Crystal, Symmetry, Case, Theory, Remark, Formation energy [eV]
In6GaAlN8, Pm, "neutral nitrogen self-interstitial, 32-atom cell, from the pure elements", vdW-DF2, doubtful: it includes the strain energy of another functional's geometry, 3.25
ScZr2InN, P4/mmm, "neutral scandium-on-zirconium antisite defect, 30-atom cell, from the pure elements", OFR2, doubtful: it includes the strain energy of another functional's geometry, -0.52
SrLaPt2P2, P63/mmc, "neutral La vacancy, 36-atom cell, from the pure elements", DFT (r2SCAN), -, 5.44
Fe6B2Si, Immm, "neutral Fe vacancy (3-fold site), 36-atom cell, from the pure elements", hybrid DFT (HSE06), doubtful: it includes the strain energy of another functional's geometry, 1.14
MgLa2Y, C2/m, "neutral Y vacancy, 32-atom cell, from the pure elements", MACE-MPA-0 (machine-learned potential), -, 1.39
K3Cu3As2, R-3m, "neutral potassium monovacancy (14-fold site), 32-atom cell, from the pure elements", PET-OMat-S (machine-learned potential), -, 1.00
Ga6NP5, C222, "neutral phosphorus self-interstitial, 24-atom cell, from the pure elements", DFT (r2SCAN), -, 2.58
ordered Sn0.25Ge0.125Si0.625, P3m1, "neutral silicon self-interstitial, 64-atom cell, from the pure elements", DFT (r2SCAN), doubtful, 2.75
Pd3Sn2S2, I213, "neutral tin self-interstitial, 28-atom cell, from the pure elements", r2SCAN+D3(BJ), -, 1.96
Mg2Pd9In, P4/mmm, "neutral magnesium monovacancy, 24-atom cell, from the pure elements", r2SCAN+SOC, doubtful: it includes the strain energy of another functional's geometry, 3.24
Y2ScN3, Cmc21, "neutral Y vacancy, 36-atom cell, from the pure elements", DFT (PBEsol), -, 9.02
K2NbCl6, P4/mnc, "neutral niobium monovacancy, 36-atom cell, from the pure elements", DFT (PBEsol), -, 5.25
PtCo7Si3Ge, Pm, "neutral silicon monovacancy (site 2 of 3), 24-atom cell, from the pure elements", PET-OMat-S (machine-learned potential), -, 2.98
Cs2K2CdP2, R-3m, "neutral K-on-Cs antisite, 49-atom cell, from the pure elements", rev-vdW-DF2, doubtful: it includes the strain energy of another functional's geometry, 0.10
IrPdZnSn, I-4m2, "neutral Sn vacancy, 32-atom cell, from the pure elements", PET-OMAD-S (machine-learned potential), -, 1.59
Ti5In, P-62m, "neutral In vacancy, 36-atom cell, In-rich", OFR2, doubtful: it includes the strain energy of another functional's geometry, 3.39
CePtAl4Ge2, R-3m, "neutral cerium-on-aluminum antisite defect (4-fold site), 32-atom cell, from the pure elements", DFT (PBEsol), -, 1.61
HfZrCN, P4mm, "neutral C vacancy (next to 5 Hf and 1 Zr), 48-atom cell, from the pure elements", PET-OMat-S (machine-learned potential), -, 1.99
Ti2Nb2Ge7Si, C2, "neutral germanium-on-niobium antisite defect (next to 9 Ge and 1 Si), 24-atom cell, from the pure elements", DFT-LDA, doubtful: it includes the strain energy of another functional's geometry, 3.37
YMnPt6, P4/mmm, "neutral hydrogen at an interstitial site, 32-atom cell, from the pure elements", hybrid DFT (HSE06), doubtful: it includes the strain energy of another functional's geometry, 0.10
CoPS, Pmn21, "neutral sulfur-on-phosphorus antisite defect, 24-atom cell, from the pure elements", hybrid DFT (HSE06), doubtful: it includes the strain energy of another functional's geometry, 1.09
GdFe5, P6/mmm, "neutral iron monovacancy (8-fold site), 36-atom cell, Fe-rich", DFT (r2SCAN), doubtful: it includes the strain energy of another functional's geometry, 1.90
RhPdGa, I4mm, "neutral Pd-on-Ga antisite, 27-atom cell, from the pure elements", BEEF-vdW, doubtful: it includes the strain energy of another functional's geometry, 1.75
PtPd3Te8, C2/m, "neutral palladium self-interstitial, 36-atom cell, from the pure elements", DFT (r2SCAN), -, -0.02